r2SCAN (VASP) gives Ti on Si's site at the stacking fault (4,1) on (0001) in SiC in P63mc (4H polytype, Zhdanov numbers counted towards the Si face, charge 0, relative to its cubic site in the bulk) (remark: not checked against measurements) a site energy at 0.3 Å from the fault center toward the cation face (cubic stacking) of 0.092 eV, a site energy at 2.2 Å from the fault center toward the anion face (cubic stacking) of 0.101 eV, a site energy at 2.8 Å from the fault center toward the cation face (hexagonal stacking) of 0.084 eV, a site energy at 4.7 Å from the fault center toward the anion face (cubic stacking) of 0.005 eV and a site energy at 10.4 Å from the fault center toward the cation face (hexagonal stacking) of 0.110 eV.

r2SCAN+rVV10 gives polar orthorhombic ZrO<sub>2</sub> (space group 29) with cation-site Ba at 3.12% and compensating O vacancies on 1.56% of the O sublattice (clamped to the polar phase's (111) plane at +3% biaxial strain, in its own lowest orientation, one quasi-random Zr31BaO63 cell) an average Bader charge per Ba atom of 1.54 e, an average Bader charge per Zr atom of 2.69 e and an average Bader charge per O atom of -1.35 e.

transition-state theory on RPBE//r2SCAN+rVV10 predicts that the reaction PH3(g) → PH2* + H* (dissociative adsorption; PH2 goes to the Ge atom and H to the Sn atom) at the two atoms of one dimer (bare Ge and bare Sn) on Ge(001)-(2×1) with all other surface sites capped by H (2.56 nm² cell) (remark: r2SCAN+rVV10 missed its lab check on barriers) has a base-10 logarithm of the per-site rate (s⁻¹, per free site) of barrier crossing from the gas at 1 Torr and 300 °C of -3.1, a base-10 logarithm of the per-site rate (s⁻¹, per free site) of barrier crossing from the gas at 1 Torr and 400 °C of -2.3, a base-10 logarithm of the per-site rate (s⁻¹, per free site) of barrier crossing from the gas at 1 Torr and 500 °C of -1.7, a log10 k (s⁻¹) for barrier crossing from the adsorbed state, 300 °C of 4.2, a log10 k (s⁻¹) for barrier crossing from the adsorbed state, 400 °C of 5.4 and a log10 k (s⁻¹) for barrier crossing from the adsorbed state, 500 °C of 6.3.

r2SCAN on r2SCAN+rVV10 geometries gives a C atom (bonded to 3 H and C) of intact adsorbed Si(nPr)(OMe)3 on dried amorphous SiO2, with strained, exposed Si and 1.4 free OH per nm² (coverage 0.69 per nm²) (remark: one small patch, and a learned potential made the glass; the surface is metastable, as it has a lower form) a Bader charge on C in the ground state of 0.03 e, a Bader atomic charge q(C) in the core-hole final state, hole charge counted of -1.10 e and an extra electrons in the adsorbate's Bader volumes with the core hole relative to the ground state (overestimate of charge transfer) of 0.07.

ωB97M-V/SMD//B3LYP-D4 with 12 explicit outer waters predicts that the aqueous equilibrium [Ga(OH)3(H2O)2] ⇌ [Ga(OH)4]⁻ + H2O + H⁺ (remark: this method missed its lab check; the method's mean absolute error on like measurements is 1.6 log units) has a pKa (25 °C) of 5.9 and a standard Gibbs energy of reaction (Δ<sub>r</sub>G°) at 25 °C of 33.8 kJ/mol.

rev-vdW-DF2 gives an ordered monolayer of the alkyne C8H6 (R-C≡CH → RCC* + ½ H2, R = phenyl) on bare Ru(0001) (3.97 molecules per nm², 2 per cell) (remark: this kind of calculation missed its lab check; such tilts were far too large) an average tail tilt angle from the surface normal of 21 °.

optB88-vdW//rev-vdW-DF2 predicts that the reaction cyclo[CH(SiI)CHCHCHCH]* → cyclo[CH(Si)CHCHCHCH]* + I* on Si-terminated TiSi(210) (axes b < c < a) (remark: the same calculation in rev-vdW-DF2 missed its lab check) has a barrier height from the adsorbed reactant to the transition state of 0.84 eV.

rev-vdW-DF2 on r2SCAN+rVV10 geometries predicts that a single Zr atom on freestanding graphene with a four-atom vacancy (one C atom and its three neighbours missing) (remark: the same calculation in r2SCAN+rVV10 missed its lab check) has a binding energy at the most stable site, relative to the free atom (positive = bound) of 6.78 eV, a transition-state energy for penetration relative to the free atom of -6.52 eV, a lowest-energy-site energy with respect to an adatom on the pristine monolayer of -4.63 eV and an energy of the penetration transition state referenced to the adatom on the pristine sheet of -4.37 eV.

r2SCAN+rVV10//rev-vdW-DF2 predicts that the dissociation of adsorbed CH<sub>3</sub>CH<sub>2</sub>CH<sub>2</sub>CH into adsorbed CH<sub>3</sub>CH<sub>2</sub>CH<sub>2</sub>C and H on the Al/Sc-terminated Al<sub>3</sub>Sc(111) surface (remark: not checked against measurements) has a reaction energy relative to isolated adsorbed species, without coadsorbate interactions of 0.57 eV.

a collision-limit estimate on r2SCAN-D4//PBE0-D3(BJ) with Lindemann falloff predicts that the gas-phase reaction MoO3 → MoO2 + O (remark: not checked against measurements) has an upper bound on the rate constant as log10(k/s⁻¹), 300 °C, 100 Pa N<sub>2</sub> of -40.1.

B2GP-PLYP-D3(BJ)//ωB97X-D3(BJ) predicts that the gas-phase dissociation Zr(SMe)4 → Zr(SMe)3 + SMe (remark: not checked against measurements) has a bond strength (BDE, 0 K) of 3.82 eV.

scalar-relativistic r2SCAN predicts that the Ti + Bi system (two neutral atoms in free space) (lowest electronic state found, spin-unrestricted) has a mean-square total spin ⟨S²⟩ at a distance of 2.2 Å of 1.25 and a mean-square total spin ⟨S²⟩ at a distance of 2.4 Å of 1.62.

r2SCAN+rVV10 gives tellurium-site sulfur in 2H-molybdenum(IV) telluride in P6<sub>3</sub>/mmc, no. 194 a sulfur Bader net charge at a total defect charge of 0 of -0.82 e.

r2SCAN+rVV10 predicts that rock salt AlN with Y on 4.17% of the cation sites (stress-free, one quasi-random Al46Y2N48 cell) (remark: not checked against measurements) has a lattice parameter a of 4.084 angstrom.

r2SCAN ΔSCF gives oxygen-site carbon complexed with oxygen-site carbon in sapphire (aluminium oxide) (charge +2, atom: C with 1 C at 1.25 Å and 2 Al at 2.06 to 2.19 Å, part of the defect) (remark: such values missed their lab check) an initial-state C 1s binding-energy shift with respect to the C_Al defect with charge +1 of -4.97 eV.

r²SCAN predicts that an O atom (neighbours Ga at 1.88 Å (which has 5 O), In at 2.04 Å (5 O), In at 2.18 Å (4 O); 3.87 Å from the defect) at an O vacancy holding one H (charge -1; as H on metal; the missing O was bonded to 1 In, 1 Ga and 2 Zn; nearest metals In at 1.7 Å, In at 2.1 Å, Zn at 2.2 Å, Ga at 2.7 Å and Zn at 3.2 Å) in amorphous InGaZnO_x (In/Ga/Zn molar ratio 1/1/2) (remark: not checked against measurements; a learned potential made the glass; metals trap two of the electrons, and in HSE06 such forms are almost never as stable as charge +1; includes a lasting rearrangement of the glass; without the cell's charged background, about 0.2 eV higher per unit of positive charge; with the core hole its sign may differ) has an O 1s binding energy shift in the initial-state approximation, relative to the O mean in the pristine film of -0.40 eV and a defect-induced initial-state shift in the O 1s binding energy of the same atom of -0.94 eV.

harmonic transition-state theory on rev-vdW-DF2 gives the reaction RhCl* + H* → Rh* + HCl* on Rh(211) (remark: this method missed its lab check on barriers; freeing the products takes more than this barrier; only an estimate, as no saddle converged; a reactant or product has no intact minimum) a log10 of the forward rate coefficient in s⁻¹ per surface site at 200 °C, for unit coverages of the reactants of -6.0, a log10 of the forward rate coefficient in s⁻¹ per surface site at 300 °C, for unit coverages of the reactants of -2.5 and a log10 of the forward rate coefficient in s⁻¹ per surface site at 400 °C, for unit coverages of the reactants of -0.1.

DLPNO-CCSD(T)/CBS//B3LYP-D4 plus ωB97M-V/SMD solvation predicts that acid hydrolysis of the Si–F bond in Si(OH)<sub>2</sub>F-F by aqueous H<sub>3</sub>O⁺ (3 further explicit waters, etchant at 1 mol/L, associative path) (remark: this method missed its lab check; probably too high, as the hydronium must stay beside the bond) has a ΔG(separated reactants → product complex) at 25 °C of 69.0 kJ/mol.

r²SCAN predicts that an In atom (bonded to 5 O; 2.67 Å from the defect) at an O vacancy (charge 0; the missing O was bonded to 2 In and 1 Ga; nearest metals Ga at 1.7 Å, In at 1.9 Å, In at 2.7 Å, In at 3.5 Å and In at 3.6 Å) in InGaZnO<sub>4</sub> (amorphous) (remark: not checked against measurements; a learned potential made the glass; with the core hole its sign may differ) has an In 1s binding energy shift in the initial-state approximation, relative to the In mean in the pristine film of 0.29 eV and a defect-induced initial-state shift in the In 1s binding energy of the same atom of 0.37 eV.

r2SCAN+rVV10 predicts that wurtzite-structure AlN containing 4.17 at.% gallium and 4.17 at.% lutetium relative to total cations (stress-free, one quasi-random Al44Ga2Lu2N48 cell) (remark: this method missed its lab check) has an ε∞ (E ⊥ c) of 4.35 and an ion-clamped dielectric constant parallel to c of 4.53.

transition-state theory on HSE06-D3(BJ)//r2SCAN+rVV10 gives MoCl5 adsorbed on a full inhibitor layer of acetylacetone (enol) (bound by Hacac + NH2* → C5H7O2* + NH3; 3.4 per nm²) on a-Si<sub>3</sub>N<sub>4</sub> with 4.3 NH<sub>2</sub>/nm² and 4.3 NH/nm² (1.16 nm² cell, gas at 10 Pa) (remark: not checked against measurements; one patch of a glass that a learned potential made; the slab has a lower form; with estimated vibrations) a log10(equilibrium coverage) of the molecularly adsorbed species at 400 °C, as a fraction of sites and with reactions neglected of -4.4.

HSE06 on r2SCAN geometries predicts that the intrinsic stacking fault (ISF) on (111) in gallium(III) arsenide (GaAs) in F-43m, no. 216 (with 2×10²⁰ free electrons per cm³) (remark: not checked against measurements) has a planar fault energy of 44.8 mJ/m².

r2SCAN+rVV10 gives a free-standing (001) slab of polar orthorhombic (Pca21) ZrO<sub>2</sub> with 8 cation layers (polar axis c, with 2 × (O replaced by 2 F) on each face per 27 Å² cell, faces named by its polarization as cut) (remark: not checked against measurements; the film left that phase as it relaxed, and what it became depends on the search; rough, as the bare film leaves this phase) a surface reaction energy for HF on the bare film, per O swapped for 2 F with H<sub>2</sub>O eliminated (negative if downhill) of -2.700 eV.

rev-vdW-DF2 gives the reaction of SiH<sub>4</sub>* with Br* to form SiH<sub>3</sub>* and HBr* on Si-terminated C49-TiSi<sub>2</sub>(021) (cell with a < c < b) (remark: this method missed its lab check; DFT didn't follow the whole path) a ΔE‡ from the separately adsorbed reactants of 0.88 eV.

r2SCAN+rVV10 predicts that a Cl atom (bonded to Mo) of intact adsorbed MoCl5 on bare Mo(110) surface (coverage 0.89 per nm²) (remark: may be in another magnetic state; at best metastable, as a reacted form is lower) has a Cl-Mo bond distance of 2.39 angstrom and a height above the topmost non-hydrogen atom of the adsorbate-free surface of 4.6 angstrom.

scalar-relativistic r2SCAN gives a free pair of neutral chlorine atoms (lowest electronic state found, spin-unrestricted) a N↑ − N↓ at 0.45 Å separation of 0.00, a N↑ − N↓ at 0.5 Å separation of 0.00, a N↑ − N↓ at 0.6 Å separation of 0.00, a N↑ − N↓ at 0.7 Å separation of 4, a N↑ − N↓ at 0.8 Å separation of 4 and a N↑ − N↓ at 0.9 Å separation of 0.00.

r2SCAN + a Boltzmann size-effect model gives L12 ScIr<sub>3</sub> ((110) top surface, current in that plane and perpendicular to [001], single crystal with fully diffuse surfaces) (remark: not checked against measurements; its bulk resistivity comes from a calculation that missed its lab check) a ρ(295 K) of a square wire, w = h = 5 nm of 34.1 uOhm cm, a ρ(295 K) of a square wire, w = h = 10 nm of 27.6 uOhm cm and a ρ(295 K) of a square wire, w = h = 20 nm of 24.3 uOhm cm.

r2SCAN+rVV10 gives Gd/Ti co-doped o-HfO<sub>2</sub> (nonpolar Pbcn, 6.25 cation% Gd, 3.12 cation% Ti, 1.56% of O sites vacant for charge compensation) (stress-free, one quasi-random Hf29Gd2TiO63 cell) an effective coordination number of oxygen of 2.8 and an average bond length of O of 2.077 angstrom.

r2SCAN-D4//ωB97X-D3(BJ) predicts that the polar dissociation of an isolated IrCl(NH<sub>2</sub>) molecule to IrCl⁺ and NH<sub>2</sub>⁻ by electron impact (remark: not checked against measurements; a ground state's spin is unsure) has a 0 K thermochemical limit for the reaction of 12.10 eV.

r2SCAN+rVV10 on r2SCAN geometries predicts that copper interstitial in amorphous La<sub>2</sub>O<sub>3</sub> (mean over cells' lowest sites) (remark: not checked against measurements; a learned potential made the glass) has a (2+/+) double donor level above the valence band of 0.49 eV.

HSE06 on r2SCAN+rVV10 geometries predicts that AlN:In (33.3 cat%), layered hexagonal structure with the layers fixed flat (clamped to the wurtzite phase's (0001) plane at +1% biaxial strain, one quasi-random Al32In16N48 cell) (remark: not checked against measurements) has a valence-band edge referenced to that of the wurtzite film, with anion-site alignment of 0.65 eV and a ΔE<sub>c</sub> (conduction-band edge minus that of the wurtzite film, anion-referenced) of 0.39 eV.

ωB97X-D3(BJ) predicts that gaseous HfCl2(OH)2 (name: dichlorodihydroxohafnium) has a charge on the Hf atom from Hirshfeld population analysis (HPA) of 0.78 e, a Hirshfeld atomic charge of each Cl of -0.22 e and a Hirshfeld charge per hydroxo ligand of -0.17 e.